Simulation summary

r2SCAN meta-GGA gives orthorhombic La4Se3SF4 in Fmm2 an electron effective mass of 0.41 mₑ.
DFT (PBEsol) gives monoclinic ScAcNa2Se4 in P2/m (remark: doubtful) an electron effective mass of 0.64 mₑ.
DFT (PBEsol) gives trigonal Mg3Ga3Si2TaO14 in P321 an electron effective mass of 0.46 mₑ.
r²SCAN+D3(BJ) predicts that tetragonal AgLiCl2 in I-42d has an electron effective mass of 0.45 mₑ.
r2SCAN meta-GGA predicts that tetragonal SrSe3 in P-421m has an electron effective mass of 0.63 mₑ.
DFT-LDA gives triclinic Be4Br6ICl in P1 an electron effective mass of 0.51 mₑ.
WC predicts that monoclinic Rb2H2S in C2/c has an electron effective mass of 0.59 mₑ.
r2SCAN meta-GGA predicts that InAl2P2N in Imm2 has an electron effective mass of 0.19 mₑ.